ZnBeGe2N4 (space group I-4), Sb on Ge's site, site 2d at 0 0.5 0.75, in equilibrium with the phases into which the crystal would decompose | r2SCAN with HSE06 band edges | formation energy for EF in the middle of the band gap: 2.40 eV
zinc-blende GaN, native N interstitial | r2SCAN with HSE06 band edges | unpaired-spin count for q = +2: 1 | unpaired-spin count for q = +1: 2 | unpaired-spin count for q = 0: 1 | unpaired-spin count for q = -1: 0.00
Ag₂MgSiS₄ (space group I4̄), self-trapped hole (STH) | r²SCAN (remark: no self-trapped carrier was found) | polaron self-trapping energy: 0.00 eV
PdPt₂Se₆ (space group P3̄1m) | r2SCAN+rVV10 | E_exf: 24.5 meV/Å^2 | per-atom exfoliation energy: 99 meV/atom | single-layer ionization energy (IE): 5.86 eV
Ag₆W₃O₈(TeO₃)₄ (space group C2/c), Te-on-Ag antisite, site 8f at 0.11 0.15 0.7 | r2SCAN with HSE06 band edges | no-phonon line energy for electron trapping by the defect in charge state 0: 1.97 eV | relaxation energy E_rel (electron capture, initial charge 0): 0.59 eV | ⟨ħω⟩ (e⁻ capture, initial q = 0): 44 meV | classical barrier height Eb for radiationless electron capture at defect charge 0: 0.80 eV | peak emission energy Eem for electron capture at charge 0 (if radiative): 1.38 eV | spectral width of the emission at T = 300 K (e⁻ capture, initial q = 0): 0.46 eV
ordered Mg₀.₅Cd₀.₅Se (space group P3m1), missing Mg atom | r2SCAN+rVV10 with HSE06 band edges | spectral width of the emission at T = 300 K (e⁻ capture, initial q = -1): 0.39 eV
ScZrMoO6 (space group P42nm), (110) surface, ending in O over 2 O | r2SCAN+U | displacement of surface oxygen atoms away from the middle of the slab: 0.09 Å
Y2C3 (space group I-43d), dilute Zr solute on Y's site | r²SCAN (remark: with a chemical potential of -0.68 eV for the replaced atom) | ΔH_sol (elemental solute reference): -0.63 eV
YScN2 (space group P4/mmm), (110) surface, ending in YScN2 over YScN2 | r²SCAN | surface energy σ: 1.04 J/m2
Zr₃Fe₃GaGe₂ (space group P6̄2m), (0001)-oriented surface, top layer Fe₃Ge₂, then Zr₃Ga and, on the other side, top layer Zr₃Ga, then Fe₃Ge₂ | r²SCAN | mean surface energy γ: 2.05 J/m2 | directionally averaged mean tensile surface stress f: 1.2 N/m
Y₉In₃N₂ (space group P3̄m1), (101̄1)-oriented surface, top layer Y₃In₃, then Y₆N₂ | r²SCAN | WF: 3.05 eV
La4N2Se3 (space group C2/c), Zr on La's site, site 8f at 0.16 0.42 0.57, in the growth that favours it most | r2SCAN+rVV10 with HSE06 band edges (remark: further charges may be stable) | formation energy E_f of the defect with charge +1 for a Fermi level at the top of the valence band: -0.62 eV | formation energy E_f of the defect with charge -1 for a Fermi level at the top of the valence band: 4.46 eV